LDA+SOC run on CoPt3Si4Y2 in P-4m2, #115 finished: density of states N(E) averaged over approximately EF ± 0.2 eV = 0.534 states/eV per atom, max. atomic spin moment ms = 0.592 μ_B, highest atom-resolved orbital moment mL in absolute value = 0.020 μ_B
HSE06+D3(BJ) run on C6H8N2O3 in C2/c, #15, pressurized to 3 GPa finished: calculated direct gap Eg,dir = 4.448 eV
mBEEF run on Mo2Se5Te3VW in Pm, #6, pressurized to 4.5 GPa (remark: doubtful: the average over energy may be far from the value at the Fermi level itself, and can even change the other way) finished: density of states N(E) averaged over approximately EF ± 0.4 eV = 0.371 states/eV per atom
evGW0@r2SCAN run on CsInCdCl6 in P312, on the lattice of CsGaCdCl6 finished: calculated band gap Eg = 6.79 eV
PBEsol+DMFT run on Co2Ni9As in P4/mmm, -2.4% biaxial strain in the (001) plane, other dimensions held finished: largest local d moment surviving at long times in the paramagnet = 1.242 μ_B, largest instantaneous d-shell magnetic moment = 1.730 μ_B, quasiparticle mass enhancement factor m*/mb = 2.441
DFT-LDA run on C28H32ZnO9 in C2, #5 finished: average electron effective mass = 2.90 mₑ
r²SCAN run on Ba2BrGaO3 in P4/nmm, #129 finished: ρ_calc = 5.935 g/cm3, mean nearest-neighbour distance = 2.355 Å, lattice constant a = 4.034 Å, cell length c = 16.24 Å, average nearest-neighbor distance at the 5-coordinate Ga site = 2.014 Å
r²SCAN run on In2MoO8Sb in Cmmm, #65 finished: mean atomic volume = 12.2 Å³ per atom
HSE run on K4InBrCl4 in Cm, +2.4% biaxial strain in the (001) plane finished: calculated band gap Eg = 4.09 eV
GGA-PBEsol run on GeMn6Zn in P-6m2, #187 finished: density of states N(E) averaged over approximately EF ± 0.2 eV = 1.411 states/eV per atom, spin polarization near the Fermi level = 53.26 %, max. atomic spin moment ms = 1.160 μ_B
revTPSS run on HfTa5C3Ge3 in P3m1 (remark: doubtful: it includes the strain energy of another functional's geometry) finished: E_form = 0.13 eV per atom
r²SCAN run on O4Si2Sn in Pmc21, #26 finished: density of states N(E) averaged over approximately EF ± 0.4 eV = 0.114 states/eV per atom
BEEF-vdW run on AsBi6PSc8 in Immm, #71, -0.5% equibiaxial strain in (100) finished: density of states N(E) averaged over approximately EF ± 0.4 eV = 0.300 states/eV per atom, strain-induced change in total energy = 0.475 meV/atom, direction-averaged in-plane stress σip (positive for tension) = -0.576 GPa
GGA-PBEsol run on Ag3Ba2LiSn4 in P-4m2, #115 finished: reflectivity at 589 nm = 46.60 %, refractive index at a wavelength of 589 nm = 1.816, imaginary part of the refractive index at 589 nm = 2.382, refractive index at a wavelength of 193 nm = 0.867, imaginary part of the refractive index at 193 nm = 1.709
PBEsol+U run on MnSnTe4Tl2 in I-42m, #121, +2% equibiaxial strain in (001) finished: net spin moment = 0.00 Bohr magnetons per atom
r²SCAN run on Sc3CoSn3Ge2 in P-62m finished: ρ_calc = 6.525 g/cm3, mean nearest-neighbour distance = 2.747 Å, lattice constant a = 7.210 Å, cell length c = 3.929 Å, average nearest-neighbor distance at the 12-coordinate Sn site = 3.013 Å
GGA-PBEsol run on C8CrTa4WZr2 in P-1, #2, +1.5% equibiaxial strain in (001) finished: mean atomic volume = 11.2 Å³ per atom
EAM (force field) run on Fe4NiPd4 in I4/mmm, #139 (remark: without LO-TO splitting) finished: highest phonon wavenumber at q = 0 (without LO–TO splitting) = 237 cm-1
HSE06+D3 run on S in C2/c, +1.5% shear strain between [010] and [001] finished: calculated direct gap Eg,dir = 3.151 eV, strain-induced change in total energy = 0.097 meV/atom, shear stress τ = 0.068 GPa
DFT-LDA run on LuNiRh2 in P4/mmm, #123, fixed LuPt2Ni cell finished: density of states N(E) averaged over approximately EF ± 0.2 eV = 1.328 states/eV per atom, avg. Fermi velocity vF = 2.899 10⁵ m/s, max. atomic spin moment ms = 0.000 μ_B
DFT-LDA run on RbAsBr4 in C2 (remark: doubtful: it includes the strain energy of another functional's geometry) finished: E_form = -1.11 eV per atom
PET-OMat-S (machine-learned potential) run on FeMoTi6 in I4/mmm, #139, +0.75% uniaxial strain parallel to [001] finished: strain-induced change in total energy = 0.369 meV/atom, stress along the uniaxial loading direction (positive for tension) = 1.000 GPa
r²SCAN run on PbCd3Te4 in R3m, on the lattice of PbZn3Te4 finished: average electron effective mass = 0.45 mₑ
r2SCAN+rVV10 run on AlBN2 in Pmm2, #25, pressurized to 2 GPa finished: average electron effective mass = 0.48 mₑ
r²SCAN run on Cr4LaSe8 in R-3m, #166, in the ferromagnetic phase finished: E_form = -1.06 eV per atom
r²SCAN run on Au2BaMg2 in I4/mmm, #139 finished: mean atomic volume = 25.2 Å³ per atom
MACE-MPA-0 (machine-learned potential) run on AgAuIn3 in P2/m finished: bulk modulus B0 = 45 GPa
GGA-PBEsol run on IrNi2Cu2 in Imm2 finished: E_form = 0.09 eV per atom
HSE run on K4O5W in I4, #79, under biaxial strain of +2% in the (110) plane, other dimensions fixed finished: calculated direct gap Eg,dir = 4.548 eV, strain-induced change in total energy = 3.054 meV/atom, direction-averaged in-plane stress σip (positive for tension) = 1.278 GPa
r²SCAN run on GaHfNi in P-62m, #189, +3% equibiaxial strain in (0001) finished: density of states N(E) averaged over approximately EF ± 0.2 eV = 0.415 states/eV per atom, strain-induced change in total energy = 19.83 meV/atom, direction-averaged in-plane stress σip (positive for tension) = 6.623 GPa
MACE-MPA-0 (machine-learned potential) run on Hg2MgSe4Zn in Aem2, #39 finished: polycrystalline shear wave velocity = 1.628 km/s, ΘD (elastic) = 179.1 K
SevenNet-l3i5 (machine-learned potential) run on AgGa4Ni in P4/mmm, #123 (remark: doubtful: it relaxed to a cell whose proportions differ from the given one's by over 8%; without LO-TO splitting) finished: highest phonon wavenumber at q = 0 (without LO–TO splitting) = 236 cm-1